Crystal  Space group  Case  Theory  Remark  Result
spinel CdIn2Se4  -  gap: G0W0, wavelength: 589, thickness: 500  r2SCAN+rVV10 with independent particles and G0W0's gap, where absorption reaches 1 per μm  by direct transitions alone, 0.36 eV above the indirect gap  threshold energy hν for an absorption coefficient of 1 per micron 1.61 eV
KPt2S6Sc  #12  -  r²SCAN  -  atomic volume 25.4 Å^3/atom
ClEuH  #129  -  the free ion's multiplets  -  free-ion μ_eff of the f ion at room temperature 7.9 μB
CuGaLa  #62  -  LDA  -  mass per unit volume 7.88 g/cm³; DOS at the Fermi level 0.63 per eV per atom
beta-CrPO4  Cmcm  -  r2SCAN+U  -  bulk modulus B 133 GPa
MgP2PbS6  #146  -  r2SCAN+rVV10  -  mass per unit volume 3.51 g/cm³; ΔE vs. competing phases 55 meV/atom; crystal binding energy relative to isolated atoms 3.73 eV per atom
CeAu6Sb  Fm-3m  -  r²SCAN  -  mass per unit volume 14.51 g/cm³; ΔE vs. competing phases 293 meV/atom; crystal binding energy relative to isolated atoms 3.50 eV per atom; DOS at the Fermi level 0.91 per eV per atom
lenaite (AgFeS2)  -  -  r²SCAN  -  ΔH_f -0.44 eV per atom
P4S14  #2  -  r²SCAN  -  net magnetic moment μ 0.00 Bohr magnetons per atom
LaN2Y  #166  -  GW (G0W0 from r2SCAN)  -  computed E_gap 0.80 eV
Br6CsLiZn2  #140  -  r2SCAN+rVV10  -  computed smallest valence-to-conduction band separation at the same k-point 4.63 eV
BeO6V2  #2  -  r²SCAN  -  mass per unit volume 1.77 g/cm³; ΔE vs. competing phases 5 meV/atom; crystal binding energy relative to isolated atoms 5.91 eV per atom